| Compound | Space group | System | Theory | Remark | Result |
|---|---|---|---|---|---|
| beta-Ga₂O₃ | - | Li at the Ga position paired with Si at the Ga position, charge state -1, at two Ga sites coordinated by 4 O at 1.84–1.87 Å and 6 O at 1.94–2.07 Å, respectively | r²SCAN | such values missed their lab check, which had only other elements | initial-state ΔEB(Ga 2p), defective minus perfect crystal, for a single atom 2.7 Å from the defect centre (lower signed value of 2 site types there) -0.50 eV; initial-state ΔEB(Ga 2p) w.r.t. perfect crystal (one atom at r = 2.7 Å from defect center, higher-valued of 2 site types at this r) -0.21 eV; initial-state chemical shift of the gallium 2p binding energy, referenced to the perfect host, for the atom with the 3rd highest value among 3 distinct kinds located 4.0 Å from the centre of the defect -0.72 eV; Ga 2p BE shift vs. defect-free bulk in the initial-state approximation (single atom 4.0 Å from the defect centre, 2nd highest in value of 3 environments at this distance) -0.63 eV; initial-state Ga 2p ΔBE referenced to the defect-free host (1 atom, distance to defect center 4.0 Å, algebraic maximum over 3 nonequivalent sites at that distance) 0.06 eV; initial-state Ga 2p core-level shift ΔEB with respect to the perfect crystal for the atom at 4.5 Å from the defect centre -0.65 eV |
| decomposition of adsorbed Ir(Me-amd)(CO)₂ into Ir(CH₃NC(CH₃)NCH₂)(CO)₂* plus H* on iridium ((111) facet) preloaded with 23.6 B per square nanometre | - | 1.61 nm² cell, Me-amd: N,N'-dimethylacetamidinate | rev-vdW-DF2 | the surface itself rearranges; the layer rearranges into a higher form than its reference, and a lower one may exist; the search may have missed a lower arrangement of the layer; the barrier may be too low, as DFT didn't follow the whole path | length of the breaking C-H bond in the transition state 1.77 angstrom; rigid-slab imaginary frequency at the first-order saddle point, given as a positive number 135 1/cm; net adsorbate charge at the transition state from Bader analysis -1.16 e; change in forward activation energy on including zero-point energy -0.11 eV |
| GaN | - | Mg at the Ga position paired with Zn at the Ga position, charge -1, spin 1/2, about C1 symmetry, nucleus: N with 3 Ga at 1.92 to 1.94 Å and 1 Zn at 2.01 Å, 3.15 Å from the atom with the most spin | HSE | - | ¹⁴N principal hyperfine coupling constant (smallest in magnitude) 4.08 MHz; ¹⁴N A-tensor eigenvalue of intermediate magnitude 4.10 MHz; principal ¹⁴N hyperfine coupling constant of largest magnitude 24.2 MHz; core polarisation term of the ¹⁴N isotropic HFCC -6.79 MHz |
| gaseous SbCl3(NHMe2) | - | name: trichloro(dimethylamine)antimony | binary-encounter-Bethe (BEB) theory on G0W0 levels//ωB97X-D3(BJ) | not checked against measurements | kiz (Maxwellian, Te = 2 eV) 6.2e-16 m³/s; kiz (Maxwellian, Te = 3 eV) 5.2e-15 m³/s; kiz (Maxwellian, Te = 5 eV) 3.4e-14 m³/s; kiz (Maxwellian, Te = 10 eV) 1.7e-13 m³/s |
| wurtzite AlN | P63mc | Si on Al's site next to Ti on Al's site, charge -1, spin 3/2, about C1 symmetry, nucleus: Si with 4 N at 1.68 to 1.79 Å, part of the defect, 3.21 Å from the atom with the most spin | HSE | the isotropic part lacks core polarization | A_iso(²⁹Si) -30.8 MHz; anisotropic ²⁹Si hyperfine constant b (A∥ = a + 2b) -0.79 MHz |
| ReF₆ + BCl₃ → ReClF₅ + BCl₂F (gas-phase ligand exchange) | - | - | ωB97X-D3(BJ) | - | internuclear separation of the reacting Re–F bond in the first reactant 1.82 angstrom; Mayer bond order (MBO) of the reactive Re–F bond in the first reactant 1.07; Hirshfeld charge of Re in the first reactant 0.92 e; second reactant's reacting B–Cl bond length 1.74 angstrom; Mayer bond order of the reacting B-Cl bond in the second reactant 1.33; boron partial charge in reactant 2 (Hirshfeld scheme) 0.16 e |
| aqueous conversion of [Ru(C2H7NO)(OH)(H2O)4]⁺ (octahedral, singlet, ligand bound by 1 amine N, protonated at alcohol O) to [Ru(C2H7NO)(OH)(H2O)3]⁺ (octahedral, singlet, ligand bound by 1 alcohol OH and 1 amine N, protonated at coordinated alcohol O) | - | balanced by liquid water; ligand, in any protonation state: ethanolamine | PBE0-D3(BJ)/SMD//B3LYP-D4 with no outer waters | not checked against measurements | ΔG° at 25 °C -0.8 kJ mol⁻¹ |
| aqueous HF attack on the Si-H bond of SiH₂(SiH₃)-H, a cluster model of silicon, in the presence of H₃O⁺ | - | 3 extra explicit H2O, [preassociated etchant] = 1 M, direct route, no adduct | ωB97M-V/C-PCM//B3LYP-D4 | this method missed its lab check | effective activation Gibbs energy at 25 °C (maximum rise above the lowest preceding minimum, reactants included) 110.1 kJ mol⁻¹; log10(k_Eyring/s⁻¹) per bond at 25 °C with 1 mol/L pre-associated etchant -6.5 |
| monoclinic ZrO₂ | - | Ge at the Zr position paired with La at the Zr position, q = -1 | r²SCAN | such values missed their lab check, which had only other elements | initial-state ΔEB(Zr 3d), defective minus perfect crystal, for a single atom 3.0 Å from the defect centre (lower signed value of 2 site types there) -0.42 eV; initial-state ΔEB(Zr 3d) w.r.t. perfect crystal (one atom at r = 3.0 Å from defect center, higher-valued of 2 site types at this r) -0.20 eV; initial-state Zr 3d core-level shift ΔEB with respect to the perfect crystal for the atom at 4.6 Å from the defect centre -0.36 eV |
| the reaction MoF5* → MoF4* + F* on Mo(110) precovered with 10.7 CO per nm² | - | 1.12 nm² cell | rev-vdW-DF2 | this method missed its lab check on clean surfaces' barriers | reaction barrier measured from the adsorbed reactant 0.28 eV |
| the gas-phase dissociation SeH(NEt2)⁻ (in loosely held pieces) → Se(NEt2) + H⁻ | - | - | ωB97M-V//ωB97X-D3(BJ) | not checked against measurements | dissociation energy (T = 0 K) 2.46 eV |
| gallium vacancy near the interface of SiO₂ with the two polar faces of Al₀.₂₅Ga₀.₇₅N | - | site 3.2 Å inside Al₀.₂₅Ga₀.₇₅N from interface 1, where the metal face (0001) of Al₀.₂₅Ga₀.₇₅N meets SiO₂, with 4 N nearest neighbours | r²SCAN | one site in one model; the same calculation in HSE06 missed its lab check | U_eff (q = -1) 0.51 eV |
| amorphous InGaZnO₄ | - | In atom (bonded to 5 O; 3.84 Å from the defect) at an O vacancy with one H 2.3 Å away (charge -1; as H on metal; the missing O was bonded to 1 In and 2 Ga; the metals nearest to the vacant site are Ga at 1.5 Å, Zn at 1.6 Å, Zn at 2.3 Å, Ga at 2.5 Å and Ga at 3.0 Å) | r²SCAN | such values missed their lab check, which had only other elements; a learned potential made the glass; metals trap two of the electrons, and in HSE06 such forms are almost never as stable as charge +1; the sign means little, as η is near 1 | ¹¹⁵In NMR quadrupolar coupling parameter C_Q -131 MHz; quadrupole asymmetry parameter η 0.93 |
| AlSb | F-43m, No. 216 | struck Al lattice atom, PKA coordinated by 4 Sb, 144-atom supercell, 0 K, recoil direction [-1 0.15 0.55], 46° from the direction to a bonded neighbor, impact parameter 1.2 Å with the Sb atom 5.0 Å ahead, single trajectory, PKA energy 20.6 eV | r²SCAN | not checked against measurements | stored defect energy after relaxation 4.64 eV |
| amorphous In-Ga-Zn oxide (In:Ga:Zn = 5:1:3) | - | In atom (with a share of the trapped electrons; neighbours O at 2.15, 2.18, 2.18 and 2.22 Å; nearest metal In at 2.90 Å; 1.77 Å from the defect) at an O vacancy holding one H (charge -1; as H on metal; the missing O was bonded to 4 In; nearest metals In at 1.7 Å, In at 1.8 Å, In at 2.2 Å, In at 2.4 Å and Zn at 3.2 Å) | r²SCAN | such values missed their lab check, which had only other elements; a learned potential made the glass; it may ionize in a larger cell; metals trap two of the electrons, and in HSE06 such forms are almost never as stable as charge +1 | ¹¹⁵In NMR quadrupolar coupling parameter C_Q 117 MHz; quadrupole asymmetry parameter η 0.13 |
| Si₂H₆* dissociation to 2 SiH₃* on the Si termination of TaSi₂(10-12), precovered with 15.7 F per nm² | - | surface cell area 1.53 nm² | optB88-vdW//rev-vdW-DF2 | the same calculation in rev-vdW-DF2 missed its lab check on clean surfaces' barriers; the layer has a lower arrangement that the search missed; the barrier may be too high, as the path starts above the reactants' lowest state; the surface itself rearranges; counts from the reactant's rearranged layer; the top may be too high, as its layer is in a higher form than the reactant's; the search may have missed a lower arrangement of the layer; may include a further rebuilding of the surface; a lower path, on which other bonds change too, may exist | Ea,app (from the gas-phase reactant) 1.21 eV |
| amorphous phase of In-Ga-Zn-O with 10:1:1 cation stoichiometry | - | In atom (neighbours O at 2.14, 2.25, 2.25, 2.41 and 2.57 Å; H at 1.75 Å; nearest metal Zn at 3.06 Å; 1.75 Å from the defect) at an O vacancy holding one H (charge -1; as H on metal; the missing O was bonded to 4 In; nearest metals In at 2.0 Å, In at 2.5 Å, In at 2.5 Å, Ga at 2.7 Å and In at 3.2 Å) | HSE06 ΔSCF on r2SCAN geometries | not checked against measurements; a learned potential made the glass; it may ionize in a larger cell; metals trap two of the electrons, and in HSE06 such forms are almost never as stable as charge +1; includes a lasting rearrangement of the glass; without the cell's charged background, about 0.2 eV higher per unit of positive charge | ΔBE(In 3d) relative to the In mean in the defect-free film 0.10 eV |
| amorphous GaZnO_x (Ga/Zn = 1/2) | - | O atom (bonded to 1 Ga and 3 Zn at 1.89 to 2.09 Å) (the 3rd highest in coupling of 3 such), undefected host, quenched structure no. 5 | r²SCAN | such values missed their lab check; a learned potential made the glass | ¹⁷O quadrupole coupling constant (C_Q) -1.04 MHz; quadrupole asymmetry parameter η 0.83 |
| (100)-oriented t-Hf₀.₅Zr₀.₅O₂ (P42/nmc) between two ruthenium (0001) electrodes shorted together | - | 8 cation planes thick, ordered alloy, clamped to the polar phase's lattice, pseudocubic indices, fourfold axis in the plane along the polar phase's long axis, hcp Ru strained to fit the film, abrupt single-domain model | r2SCAN+rVV10 | not checked against measurements | lower principal epitaxial strain of the electrode on the film (tensile positive) -5.9 %; max. principal electrode strain for lattice matching to the film (tensile > 0) 2.7 % |
| silicon (100)-(2×1) with a single chlorine on each dimer atom | - | etch step (*Si)SiCl3 + Br(g) → *Si• + SiBrCl3(g) (Br• breaking the last Si-Si back bond; once the site has reacted with 2 Cl2), 1.18 nm² surface cell | transition-state theory on HSE06-D3(BJ)//r2SCAN+rVV10 with a CCSD(T) cluster correction | this method missed its lab check on barriers; a lower path may exist; includes the strain of a crowded layer; semilocal DFT tends to lower or remove radicals' barriers | log10 of the rate constant (s⁻¹) from the adsorbed state at 25 °C -1.5; log10 of the rate constant (s⁻¹) from the adsorbed state at 250 °C 4.6 |
| hydroxylated α-Al₂O₃(0001) surface with 15.3 bridging OH groups per nm² | - | Al atom (in C4H13AlN; bonded to 2 H and N, and to 2 O of the surface) of the adsorbed product of the step O-H* + AlH3(NEtMe2) → O-AlH2(NEtMe2)* + H2, 0.73 nm⁻² coverage | PBEsol ΔSCF on r2SCAN+rVV10 geometries | its lab check passed, but had no case like this; the product may have lower forms | Al 2p3/2 binding energy shift relative to the substrate peak -0.09 eV |
| amorphous phase of In-Ga-Zn-O with 4:1:1 cation stoichiometry | - | O atom (neighbours In at 2.03 Å (which has 5 O), In at 2.11 Å (5 O), In at 2.19 Å (4 O); 2.59 Å from the defect) at an O vacancy (charge +2; the missing O was bonded to 3 In; nearest metals In at 2.3 Å, In at 2.5 Å, In at 2.8 Å, In at 3.0 Å and In at 3.1 Å) | LAK with a full core hole on r2SCAN geometries | such values missed their lab check; a learned potential made the glass | O K-edge onset energy relative to that of the same atom in the defect-free cell -0.08 eV; ΔE_centroid (O K-edge XAS, relative to the same atom without the defect) -0.33 eV |
| amorphous In-Ga oxide (In:Ga = 1:5) | - | Ga atom (bonded to 4 O at 1.84 to 1.90 Å), defect-free, quenched sample 6 | r²SCAN | such values missed their lab check; a learned potential made the glass | NQCC C_Q for Ga-71 17.0 MHz; quadrupole asymmetry parameter η 0.86 |
| gas-phase protolysis Sc(N(CH₃)₂)3 + HI → Sc(N(CH₃)₂)2I + HN(CH₃)₂ | - | - | ωB97X-D3(BJ) | - | internuclear separation of the reacting Sc–N bond in the first reactant 2.00 angstrom; Mayer bond order (MBO) of the reactive Sc–N bond in the first reactant 0.88; Hirshfeld charge of Sc in the first reactant 0.68 e; second reactant's reacting H–I bond length 1.61 angstrom; Mayer bond order of the reacting H-I bond in the second reactant 0.99 |